With r2SCAN, we obtain for Hf2ZrNi2Rh2As4 [Pm] a 44 component of the elastic stiffness tensor in Voigt notation of 74.5 GPa, a 55 component of the elastic stiffness tensor in Voigt notation of 59.8 GPa, a 66 component of the elastic stiffness tensor in Voigt notation of 74.8 GPa, a 15 component of the elastic stiffness tensor in Voigt notation of -13.2 GPa, a 25 component of the elastic stiffness tensor in Voigt notation of 1.4 GPa and a 35 component of the elastic stiffness tensor in Voigt notation of -16.9 GPa.
Calculations on YTiSb [I4/mmm, no. 139] with r2SCAN yield a max. atomic-sphere spin moment m_s of 1.31 μB and a stabilization energy of the best altermagnetic state over the best competing magnetic state of -135 meV per magnetic atom.
With r2SCAN+rVV10, we obtain for KNa2Sn2Cl7 [Imm2] a hole effective mass along [100] of 0.26 mₑ and a hole effective mass along the c axis of 0.33 mₑ.
With r2SCAN + SOC, we obtain for Cs₂V₂O₆·H₂O [Pbcm, no. 57] a SOC-induced valence-band spin splitting of 0.00 meV, a valence-band spin-splitting strength α_v of 0.00 eV Å, a conduction-band spin splitting of 0.00 meV and a conduction-band spin-splitting coefficient α of 0.00 eV Å.
Calculations on CrNi₂Ir [P4/mmm, no. 123] with r2SCAN yield a lightness in the CIE L*a*b* color space of 86, a CIELAB a* of 1, a CIE b* of -1 and a CIELAB chroma C* of 1.
With r2SCAN, we obtain for CaPt₂Ga₅ [Immm, no. 71] a K_0 of 93 GPa.
With r2SCAN+rVV10, we obtain for ZrCl4 [Pca21] a G-modulus of 8.0 GPa, a Young's modulus of 20.1 GPa, a Poisson's ratio (μ) of 0.25, a calculated density of 2.85 g/cm3, a bulk modulus (K) of 12.8 GPa and an A^U of 0.97. Experiment gives ZrCl4 (P2/c) a density of 2.8 g/cm³ (specific gravity).
Calculations on CsNaPtBr₆ [P312, no. 149] with r2SCAN+rVV10 yield an effective mass of holes in the a–b plane of 6.8 mₑ and a hole effective mass along the c axis of 9.2 mₑ.
Calculations on Y₂Bi [P4/nmm, no. 129] with r2SCAN+rVV10 yield an average net Bader charge per Bi atom of -2.05 e.
Calculations on Cu11Mn13O32 [C2/m] with r2SCAN+U yield a volume per atom of 10.3 A^3/atom.
Calculations on CaCuScTeSe₂ [Cmcm, no. 63] with r2SCAN yield an effective mass of electrons along the crystallographic a axis of 0.39 mₑ, an effective electron mass in the c direction of 1.8 mₑ and an electron effective mass along the b axis of 2.9 mₑ.
With r2SCAN, we obtain for MgCu6Zn6 [Immm] a 11 component of the elastic stiffness tensor in Voigt notation of 182 GPa, a 12 component of the elastic stiffness tensor in Voigt notation of 69.3 GPa, a 13 component of the elastic stiffness tensor in Voigt notation of 80.6 GPa, a 22 component of the elastic stiffness tensor in Voigt notation of 223 GPa, a 23 component of the elastic stiffness tensor in Voigt notation of 61.8 GPa and a 33 component of the elastic stiffness tensor in Voigt notation of 202 GPa.
With r2SCAN+rVV10 shifted to the HSE06 gap, we obtain for Ga₂S₃ (gallium sesquisulfide) [R3̄m, no. 166] a calculated absorption threshold measured from the band-gap energy of 0.49 eV, a photon energy at which the direct absorption coefficient reaches 10 μm⁻¹ of 1.99 eV, an α at 589 nm (direct transitions only) of 11 per μm and a η_max of an ideal 0.5 μm thick solar cell (direct transitions only) of 19.1 %.
Calculations on Pd₂ZnIn₂ [Immm, no. 71] with r2SCAN yield a volume per atom of 18.1 A^3/atom.
Calculations on MgCu4ZnAl2 [P4/mmm] with r2SCAN yield an absorption cross section per unit volume of a small sphere in water from 400 to 700 nm of 10 μm²/μm³ and an absorption cross section per unit volume of a small sphere in water from 700 to 1350 nm of 6.3 μm²/μm³.
Calculations on PuNi3-type YIr₃ with r2SCAN yield a distance between nearest iridium atoms of 2.61 angstrom and a minimum Y–Ir interatomic distance of 3.04 angstrom.
Calculations on C15 CaPt₂ [Fd3̄m, no. 227] with r2SCAN yield a G-modulus of 64.3 GPa, a Young's modulus of 169 GPa, a Poisson's ratio (μ) of 0.31, a calculated density of 12.8 g/cm3, a bulk modulus (K) of 148 GPa and an A^U of 0.24.
With r2SCAN, we obtain for Cs₃TbF₆ [Fm3̄m, no. 225] an average QTAIM atomic volume of Cs of 38.5 Å³, an average QTAIM atomic volume of Tb of 13.7 Å³ and an average QTAIM atomic volume of F of 19.3 Å³.
With r2SCAN+U, we obtain for Li₃Mn₃TiO₈ [P1̄, no. 2] a minimum Mn–O interatomic distance of 1.92 angstrom, a minimum Ti–O interatomic distance of 1.92 angstrom and a minimum Li–O interatomic distance of 2.16 angstrom.
Calculations on Y3Zn3Ga2 [Cmcm] with r2SCAN yield an EFG V_zz (Ga) of 3.61 ×10²¹ V/m², an asymmetry parameter of the electric field gradient at Ga of 0.02, a magnitude of the Ga quadrupole coupling constant of 14.9 MHz and a highest zero-field quadrupole resonance frequency of the Ga nuclei of 7.47 MHz.
Calculations on Bi12GeO20 [I23] with r2SCAN yield a n(Bi 6s) per atom summed over filled states of 1.7, an occupied Bi 6s band centre relative to the VBM of -8.10 eV, a n(Bi 6p) per atom summed over filled states of 1.4, an occupied Bi 6p band centre relative to the VBM of -3.34 eV, a n(Ge 4s) per atom summed over filled states of 0.5 and an occupied Ge 4s band centre relative to the VBM of -6.42 eV.
Calculations on SrIr₂PdGa₄ [R3̄m, no. 166] with r2SCAN yield a heat of formation of -0.56 eV atom⁻¹.
Calculations on Hf₃ZrNi₂ [Cmcm, no. 63] with r2SCAN yield an average QTAIM atomic volume of Hf of 18.0 Å³, an average QTAIM atomic volume of Zr of 17.6 Å³ and an average QTAIM atomic volume of Ni of 17.8 Å³.
With r2SCAN, we obtain for Ta₃Pd₇Au₂ [I4/mmm, no. 139] an imaginary part of the dielectric constant due to interband transitions at 0.5 eV of 24, an imaginary part of the dielectric constant due to interband transitions at 0.75 eV of 19, an imaginary part of the dielectric constant due to interband transitions at 1 eV of 16, an imaginary part of the dielectric constant due to interband transitions at 1.25 eV of 17, an imaginary part of the dielectric constant due to interband transitions at 1.5 eV of 18 and an imaginary part of the dielectric constant due to interband transitions at 2 eV of 25.
With r2SCAN, we obtain for V₆WRu [Amm2, no. 38] an EFG V_zz (W) of -7.00 ×10²¹ V/m², an asymmetry parameter of the electric field gradient at W of 0.52, an EFG V_zz (Ru) of 0.45 ×10²¹ V/m², an asymmetry parameter of the electric field gradient at Ru of 0.07, a magnitude of the Ru quadrupole coupling constant of 5.05 MHz and a highest zero-field quadrupole resonance frequency of the Ru nuclei of 1.51 MHz.
With r2SCAN, we obtain for LaBi₃O₄Cl₄ [Amm2, no. 38] an average QTAIM atomic volume of La of 18.4 Å³, an average QTAIM atomic volume of Bi of 18.7 Å³, an average QTAIM atomic volume of O of 12.2 Å³ and an average QTAIM atomic volume of Cl of 26.8 Å³.
With r2SCAN+rVV10, we obtain for C₁₄H₂₄Cl₁₂MnN₈Nb₆ [Fm3̄m, no. 225] a 300 K effective density of valence-band states N_V of 2.9e+20 per cm³, an energy offset ΔE to the next same-spin valence band of 0.00 eV and a separation of the valence-band edges of the two spin channels of 0.34 eV.
With r2SCAN+rVV10, we obtain for Ba₂CdUS₆ [C2/m, no. 12] an electron DOS effective mass of 36 mₑ, an effective DOS N_c (T = 300 K) of 5.4e+21 per cm³, an energy offset of the second conduction band from the first of 0.26 eV, a hole eff. mass of 1.4 mₑ, a hole density-of-states effective mass of 2.4 mₑ and a 300 K effective density of valence-band states N_V of 9.4e+19 per cm³.
With r2SCAN, we obtain for Sc₂NiPdC [P4/mmm, no. 123] a Sc 3d projected DOS at the Fermi level (states/eV per Sc atom) of 0.46, a Ni 3d projected DOS at the Fermi level (states/eV per Ni atom) of 0.57, a Pd 4d projected DOS at the Fermi level (states/eV per Pd atom) of 0.10 and a C 2p projected DOS at the Fermi level (states/eV per C atom) of 0.25.
With r2SCAN, we obtain for AgPtInO₄ [Imma, no. 74] a K_0 of 137 GPa.
With r2SCAN+rVV10, we obtain for AuSn₂SeS₃ [R3̄m, no. 166] an energy above the convex hull of 98 meV atom⁻¹, an E_coh per atom of 3.57 eV atom⁻¹, a calculated density of 5.75 g/cm3 and a ΔE_f with SOC of -0.325 eV atom⁻¹.
Calculations on Nb₄In₂CN [P3̄m1, no. 164] with r2SCAN yield a volume per atom of 15.7 A^3/atom.